SiO2(0001) (α-quartz, 9.7 geminal SiOH/nm²), etch step (*O)SiF3 + HCl(g) + H2O(g) → *OH + H2O(g) + SiClF3(g) (HCl breaking the last Si-O back bond, with H2O as the proton's relay; once the site has reacted with 1 HF), in-plane cell area of 1.44 nm²; rev-vdW-DF2//r2SCAN+rVV10 (remark: r2SCAN+rVV10 missed its lab check on barriers); TS energy relative to isolated reactants 0.30 eV; ΔE‡_rev (adsorbed products → TS) 1.00 eV
isolated C⁰–Lu⁰ atom pair, carbon projectile, lutetium target at rest, energies in the laboratory system, classical scattering by the repulsive branch of the lowest state identified; scalar-relativistic r2SCAN (remark: not checked against measurements); stopping cross section due to elastic nuclear collisions at 107 eV 32.4 eV Å²; stopping cross section due to elastic nuclear collisions at 321 eV 59.3 eV Å²; stopping cross section due to elastic nuclear collisions at 1069 eV 98.4 eV Å²; stopping cross section due to elastic nuclear collisions at 3206 eV 138 eV Å²
homoepitaxial Mo adatom at a close-packed step on Mo(110); RPBE (remark: the same calculation in r2SCAN+rVV10 missed its lab check on metal adatoms); energy change on adsorbing a free atom at the step's foot (negative if bound) -5.140 eV
Hf0.5Zr0.5O2 (Pca2₁), (111) film, in-plane biaxial strain +3%, a single quasi-random Hf16Zr16O64 configuration, best (lowest) unconstrained path found for reversing P in 32 f.u.; DFT-LDA (remark: not checked against measurements); polarisation switching barrier 22.7 meV per formula unit
low-density a-InGaZnO4 model with ρ = 5.24 g·cm⁻³, O atom (bonded to 1 In and 2 Ga at 1.83 to 2.26 Å), undefected host, quenched structure no. 6; r2SCAN meta-GGA (remark: such values missed their lab check; a learned potential made the glass); electric quadrupole coupling constant C_Q of the O-17 nucleus 5.22 MHz; electric-field-gradient (EFG) asymmetry η 0.38
TiSi in Pnma, F migration by the interstitial mechanism; r2SCAN+rVV10 on rescaled r2SCAN geometries (remark: not checked against measurements); migration energy for three-dimensional diffusion excluding zero-point energy 1.58 eV; activation energy for three-dimensional migration including r2SCAN zero-point energy 1.57 eV
a-InGaZnO (In:Ga:Zn = 2:3:1), Ga atom (bonded to 4 O; 3.70 Å from the defect) at interstitial H (charge +1; as a hydroxyl; nearest metals Ga at 2.6 Å, Zn at 2.6 Å, Ga at 2.6 Å, Ga at 2.9 Å and Ga at 3.3 Å); r2SCAN meta-GGA (remark: not checked against measurements; a learned potential made the glass; without the cell's charged background, about 0.2 eV higher per unit of positive charge; with the core hole its sign may differ); initial-state Ga 1s core-level binding energy shift relative to the Ga average in the defect-free film 0.22 eV; initial-state contribution to the Ga 1s binding energy shift, referenced to the same atom with no defect present 0.08 eV
cubic InP in No. 216, uniaxial tension along [100] superimposed on a constant hydrostatic tensile stress of 2 GPa, other stress components relaxed, stress and strain relative to the hydrostatic state; HSE06 on r2SCAN geometries (remark: not checked against measurements); ideal tensile strength estimated at the r2SCAN peak strain 19.7 GPa
Be,O-codoped wurtzite Al0.67Sc0.33N with 4.17% of the cation sites occupied by Be and 4.17% of the anion sites by O, fully relaxed Al30Sc16Be2N46O2 supercell, one special quasi-random structure; HSE06 on r2SCAN+rVV10 geometries (remark: this method missed its lab check); computed bandgap (counting any defect levels) 4.55 eV
Ge–Ge bond rupture on H2F3⁻ attack in aqueous medium (germanium represented by the cluster GeH2(GeH3)–GeH3), 3 additional explicit water molecules, 1 M etchant, direct pathway without adduct formation; ωB97M-V/SMD//B3LYP-D4 (remark: this method missed its lab check; the change with temperature is unreliable; ωB97M-V's barriers for Ge and SiGe are far above those from measured etch rates); largest free energy barrier at 80 °C measured from the reactants or any preceding minimum 157.3 kJ mol⁻¹; common logarithm of the transition-state theory (TST) rate per bond per second in 1 molar etchant at 80 °C -10.4
the gas-phase insertion In(CH3)3 + SiCl2 → In(SiCl2CH3)(CH3)2; PW6B95-D3(BJ)//ωB97X-D3(BJ); enthalpy change of the reaction at 298 K -198.3 kJ mol⁻¹
tungstenite (WS2) in No. 194, titanium interstitial, Δμ_i = 0 for all elements, relative to the elemental phases; r2SCAN+rVV10 with HSE06 band edges (remark: a lower state may be missing; not checked against measurements); formation energy with the Fermi level at midgap 1.38 eV; defect charge state q (E_F at midgap) 2 e
O interstitial in an electrode/dielectric/electrode stack of amorphous Al2O3 between TiN(001), in the electrode, 2.5 Å from interface 1, 8.6×10¹³ cm⁻²; HSE06 hybrid DFT (remark: one site in one model; the defect moves or rebonds away from this site; includes a wider rearrangement of the stack; not checked against measurements); defect formation energy for electrons exchanged with the electrode Fermi level, with respect to O2 molecules 0.86 eV
gaseous Ir(C5Me5)(cod), name: (1,5-cyclooctadiene)(pentamethylcyclopentadienyl)iridium; B2GP-PLYP-D3(BJ)//ωB97X-D3(BJ) (remark: not checked against measurements); VIE 6.60 eV; adiabatic ionization potential 6.23 eV
CH3CCHCCH2* → CH3CCHCCH* + H* on Al/Ir-terminated IrAl(110); optB88-vdW//rev-vdW-DF2 (remark: not checked against measurements); ΔE_rxn (species adsorbed separately) -0.25 eV
aqueous-phase scission of the gallium–arsenic bond in Ga(OH)2(H2O)-AsH2 (a molecular model for GaAs) by HCl, reactants plus 3 explicit H2O, preformed etchant complex conc. 1 M, direct non-adduct route; ωB97M-V/SMD//B3LYP-D4 (remark: this method missed its lab check; the change with temperature is unreliable; a lower path may exist; the metal has fewer neighbors than in many solids, so may react far more easily than its film; the metal may hold too few waters; ωB97M-V's barriers on metals are below measured ones); maximum Gibbs energy rise from the reactants or any on- or off-path minimum to a later transition state at 80 °C 90.4 kJ mol⁻¹; base-10 logarithm of the per-bond Eyring rate in s⁻¹ at 80 °C and a pre-associated etchant concentration of 1 mol L⁻¹ -0.5